When Al$_8$SbP$_7$ in F-43m, #216 is calculated with DFT (r2SCAN), the high-frequency dielectric constant ε$_∞$ (r2SCAN) is 7.74.
We ran DFT (r2SCAN) on Ag2BeSiTe4 in I-4, No. 82 and found that its modulus of rigidity is 20 GPa and its Young's modulus is 53 GPa.
When RhSnTe in P21/c is calculated with Meep, on r2SCAN+rVV10 with the gap of HSE06, the extinction ratio of the wire grid at 248 nm is 31.5 dB and the transmittance of the wire-grid polariser at a wavelength of 248 nm is 49 %.
We ran DFT (r2SCAN) on InZrPt$_2$ in Fm-3m, #225 and found that its modulus of rigidity is 25 GPa and its Young's modulus is 71 GPa.
We ran an optimally tuned hybrid (PBE-based) on InZn$_2$CuS$_4$ in I-4, #82 and found that its tuned fraction of short-range exact exchange is 26.9 % and its spatial spread of the Wannier orbital on which the hybrid functional is tuned is 0.68 Å².
When TaCu$_2$AgSe$_4$ in P-42m, #111 (temperature: 300, mass of: Se, mass: 127.0) is calculated with Boltzmann equation in r2SCAN+rVV10, with Se's mass set to 127, the average lattice thermal conductivity at 300 K (BTE, r2SCAN) with the atomic mass of one element changed is 3.17 W/(m K), the r2SCAN Boltzmann-transport lattice thermal conductivity κ$_l$ along the best-conducting direction at 300 K after mass substitution on one element is 3.61 W/(m K), the minimum over directions of the lattice thermal conductivity κ$_l$ at 300 K from r2SCAN Boltzmann transport with mass substitution on one element is 2.29 W/(m K), the lattice thermal conductivity anisotropy κ$_{max}$/κ$_{min}$ at 300 K with one element's mass changed (BTE, r2SCAN) is 1.58, the orientationally averaged lattice thermal conductivity κ$_l$ at 300 K with monoisotopic elements and mass substitution on one species (Peierls–Boltzmann equation, r2SCAN) is 3.20 W/(m K) and the mean phonon Γ/ω at 300 K (r2SCAN BTE, atomic mass of one species altered) is 1.80 %.
We ran DFT (r2SCAN) on Sn$_2$K in P6$_3$/mmc, #194 and found that its electrical resistivity at 300 K is 41.8 uOhm cm.
When Mn2CoGe in Imm2 is calculated with DFT (r2SCAN), the E$_{form}$ is -0.14 eV per atom.
We ran DFT (r2SCAN) on RuCr$_2$ in Fd-3m, #227 (remark: the magnetic order is undecided) and found that its net magnetization is 0.00 Bohr magnetons per atom.
When the (11-26) surface of Mn2Fe5Al in R-3m is calculated with DFT (r2SCAN), the surface energy γ is 2.12 J m-2.
We ran hybrid DFT (HSE06) on InCu$_2$BS$_4$ in I-4, #82 and found that its calculated VBM–CBM gap is 2.44 eV.
When Ga$_2$BaSb$_2$O$_7$ in R32, #155 is calculated with MPB, on r2SCAN with the gap of HSE06, the lower wavelength bound of a waveguide's anomalous-dispersion regime is 790 nm.
We ran DFT (r2SCAN) on OsTi$_5$ in C2/m, #12 and found that its compression modulus is 148 GPa.
We ran r2SCAN+U+rVV10 on TiGeO$_3$ in R-3, #148 and found that its volume per atom is 13.8 Å^3/atom.
When SnGa$_2$MgN$_4$ in Pmn2$_1$, #31 (bands: hse06, direction: fastest, kelvin: 300, field: 300, length: 50) is calculated with ensemble Monte Carlo (on r2SCAN's valleys corrected by HSE06), the electron peak velocity v$_{peak}$ is 3.18 10⁷ cm/s, the field strength at which the electron drift velocity rises to 90% of its maximum is 120 kV/cm, the field strength at which the electron drift velocity v$_d$ peaks is 170 kV/cm, the (v$_{peak}$ − v$_d$(2E_peak))/v$_{peak}$ for electrons is 31 %, the electron v$_d$ (300 kV/cm) is 2.46 10⁷ cm/s and the average energy per electron in an electric field of 300 kV/cm is 1.309 eV.
We ran DFT (r2SCAN) on Cu$_2$B$_2$SeS$_3$ in C2, #5 and found that its D$_{calc}$ is 4.57 g cm⁻³, its signed distance to the hull of all other phases (positive above) is 21 meV/atom and its cohesive energy of the solid is 4.31 eV per atom.
We ran r2SCAN+rVV10 on BaCeP$_2$O$_8$ in C2/m, #12 and found that its D$_{calc}$ is 4.28 g cm⁻³, its signed distance to the hull of all other phases (positive above) is 70 meV/atom and its cohesive energy of the solid is 6.10 eV per atom.
When ZnHoAsO in R-3m, #166 is calculated with r2SCAN+rVV10, the volume per atom is 16.9 Å^3/atom.
We ran r2SCAN+rVV10 on AlMoSi in I4mm, #107 and found that its net magnetization is 0.00 Bohr magnetons per atom.
We ran DFT (r2SCAN) on a (1 0 3)-oriented surface of defect chalcopyrite Ga$_2$ZnSe$_4$ in I-4, #82 and found that its surface energy γ is 0.53 J m-2.
When Cu$_7$Te$_4$ in P-3m1, #164 is calculated with Boltzmann equation in r2SCAN+rVV10, the mean relative phonon linewidth at 300 K (dispersion-corrected r2SCAN) is 10.0 %.
We ran r2SCAN+rVV10 on InZn$_3$CuS$_5$ in P1, #1 and found that its lattice thermal conductivity along the most conductive direction at 300 K (BTE, r2SCAN) is 13.44 W/(m K).
When PaSb2 in P4/nmm is calculated with r2SCAN+rVV10, the compression modulus is 84 GPa.
When MnRbTe$_2$ in I-4m2, #119 is calculated with DFT (r2SCAN), the volume per atom is 35.5 Å^3/atom.